Computed values

Crystal & Symmetry & System & observed & Method & Remark & Result \\
\hline
dinickel silicide & Pmmn & (010) surface plane, 9.4 Å film & Ni2Si (Pnma): work function = 4.9 eV & DFT-r2SCAN & - & work function 5.01 eV \\
GaAl4P2As3 & I-4m2 & (100) surface, 4.0 Å film & - & DFT-HSE06 & - & calculated band gap 2.72 eV \\
VLiSi2O6 pyroxene & - & (001) surface plane, 9.9 Å film & - & DFT-r2SCAN & - & mean distance to the nearest neighbour 1.667 Å; distance between the film's outermost nuclei 9.046 Å; shortest distance between two atoms 1.562 Å \\
BaIrNiCu & R3m & (11-20) surface, 4.2 Å film & - & DFT-r2SCAN & - & net moment 0.24 μB/atom \\
AlTa3 & Cmcm & - & - & r2SCAN+rVV10+SOC & - & density of states within about 0.2 eV of the Fermi level 0.467 states/eV per atom \\
SnTi3 & Pm-3m & - & - & DFT-r2SCAN & - & density of states within about 0.4 eV of the Fermi level 1.351 states/eV per atom \\
TbBa2SbO6 & Fm-3m & (110) surface plane, 6.0 Å film & - & DFT-r2SCAN & - & net moment 0.60 μB/atom \\
ZrMoS2Te2 & P3m1 & In substituting for Mo, 1 in 4 & - & DFT (LDA) & - & density of states within about 0.4 eV of the Fermi level 0.614 states/eV per atom \\
BeMgSi2P4 & I-4 & - & - & DFT-HSE06 & - & calculated band gap 1.98 eV \\
Co2YSi2 & I4/mmm & (100) surface plane, 7.7 Å film & - & HISS & - & calculated band gap 0.00 eV \\
W2MoTaB2 & Cmmm & - & - & r2SCAN+SOC & doubtful: it includes the strain energy of another functional's geometry & energy of mixing from TaWB and MoWB in the P4/mbm structure -7.188 meV/atom \\
CoNi2Mn2 & Cm & - & - & DFT-r2SCAN & - & calculated band gap 0.00 eV \\
InAl2N3 & Cc & (010) surface, 4.9 Å film & - & SG4 & - & electron affinity 3.86 eV \\
Ge10Si5C & P1 & - & - & DFT (LDA) & - & density of states within about 0.4 eV of the Fermi level 0.056 states/eV per atom \\
Ca2LaY & P4mm & (110) surface, 10.5 Å film & - & HSE12s+SOC & doubtful: it includes the strain energy of another functional's geometry & surface energy 0.63 J/m2 \\
niobium monocarbide & P-6m2 & - & NbC (phase not stated): band gap = 0 eV (a metal, no gap) & WC & - & calculated band gap 0.00 eV \\